r2SCAN+SOC gives BeZn2PbTe4 (P-42m) an energy of formation of -0.31 eV/atom.

GAM predicts that NbOsP (F-43m) has an energy of formation of 0.03 eV/atom.

MACE-MPA-0 (machine-learned potential) predicts that KNaC2N2 (Pmc2_1) (remark: doubtful: it relaxed to a cell whose proportions differ from the given one's by over 8%) has an energy of formation of -0.20 eV/atom.

DFT-PBEsol gives YRhPt (Imma) an energy of formation of -0.93 eV/atom.

LAK predicts that Mn2CSb (P6_3/mmc) (remark: doubtful: it includes the strain energy of another functional's geometry) has an energy of formation of 0.28 eV/atom.

r2SCAN+rVV10+SOC gives Pb3ZnSTe2Se (Pm) an energy of formation of -0.44 eV/atom.

DFT-HSE06 predicts that CaBi2SnO6 (R3) has an energy of formation of -1.66 eV/atom.

RPA@r2SCAN gives AlWCN (P3m1) an energy of formation of -0.24 eV/atom.

LAK predicts that Ag2MgGeS2Te2 (Fmm2) (remark: doubtful: it includes the strain energy of another functional's geometry) has an energy of formation of -0.47 eV/atom.

DFT-HSE06 predicts that Nb3Mo5 (Amm2) has an energy of formation of -0.09 eV/atom.

optB88-vdW predicts that NaLiAg2Sr2S4 (Cm) has an energy of formation of -1.43 eV/atom.

PET-OMAD-S (machine-learned potential) predicts that NbZr2CN2 (I4mm) has an energy of formation of -1.42 eV/atom.

r2SCAN+SOC predicts that HgMg3S2Te2 (P3m1) has an energy of formation of -1.04 eV/atom.

DFT-PBEsol gives SrGeO2 (Pmmn) an energy of formation of -2.12 eV/atom.

DFT-r2SCAN predicts that CuNb2Sb3 (P-4m2) has an energy of formation of -0.22 eV/atom.

r2SCAN+D3(BJ) gives Te4O9 (R-3) an energy of formation of -1.07 eV/atom.

DFT-HSE06 gives ZrPt2Se4Te2 (P-3m1) (remark: doubtful: it includes the strain energy of another functional's geometry) an energy of formation of -0.82 eV/atom.

SCAN predicts that Mo6N (P-31m) has an energy of formation of 0.08 eV/atom.

DFT-HSE06 gives Ca6Te2Se3 (C2/m) an energy of formation of -1.81 eV/atom.

DFT-PBEsol gives TiNi6Si4 (P-6m2) an energy of formation of -0.67 eV/atom.

DFT (LDA) gives SrZnIn2Sn (I4mm) an energy of formation of -0.37 eV/atom.

PET-OMAD-S (machine-learned potential) predicts that IrRh3 (I4/mmm) has an energy of formation of -0.02 eV/atom.

DFT-PBEsol gives PdSiF6 (R-3m) an energy of formation of -2.17 eV/atom.

SevenNet-0 (machine-learned potential) gives Sc2NiAg (P4/mmm) an energy of formation of -0.43 eV/atom.

SOGGA gives CsKO2Cl (Cm) an energy of formation of -1.24 eV/atom.

WC predicts that Sr2NiAuP2 (P-6m2) has an energy of formation of -0.89 eV/atom.

r2SCAN+SOC predicts that MgZn2Ir (Fm-3m) has an energy of formation of -0.29 eV/atom.

DFT-r2SCAN predicts that Al4S4TeSe (Cm) (remark: doubtful: it includes the strain energy of another functional's geometry) has an energy of formation of -1.03 eV/atom.

DFT-r2SCAN predicts that Lu2Mn3NiGa4 (C222) (remark: not the ground state; doubtful) has an energy of formation of -0.41 eV/atom.

DFT-HSE06 predicts that CdRhPdZn (F-43m) has an energy of formation of -0.50 eV/atom.

DFT-HSE06 predicts that Cd3ZnSe4 (I-42m) has an energy of formation of -0.79 eV/atom.

SevenNet-l3i5 (machine-learned potential) gives Zr6PtBiSb (P-6) an energy of formation of -0.62 eV/atom.